Simulation summary

We ran MS1 on STeTl (space group P1) and found that its formation energy is -0.15 eV/atom.
When LiO₆Pb₂Sc (space group R3) (+0.8% uniaxial strain along [11-20]) is calculated with DFT (r2SCAN), the calculated band gap is 1.50 eV.
We ran r2SCAN+D3(BJ)-ATM on GaIn₃N₇Sc₃ (space group R3m) and found that its mean electron effective mass is 0.39 m_e.
When Cs2SrCaBr6 (space group Fm-3m) is calculated with DFT (r2SCAN), the lowest optical phonon at the zone centre (negative if imaginary) is -26.75 cm⁻¹.
When InPd₅ (space group P-6m2) is calculated with PET-MAD-S 1.6 (machine-learned potential), the volume is 15.9 Å³/atom.
We ran DFT (r2SCAN) on Pt₅W (space group P-62m) (at 3 GPa) and found that its density of states within about 0.2 eV of the Fermi level is 1.023 states/eV per atom.
When MgScTa (space group I4mm) (on the lattice of MgScZr) is calculated with PET-MAD-S 1.6 (machine-learned potential), the lowest optical phonon at the zone centre (negative if imaginary) is 162.2 cm⁻¹.
We ran BLYP+D3(BJ)-ATM on BeTe₄Zn₃ (space group P-43m) and found that its volume is 26.4 Å³/atom.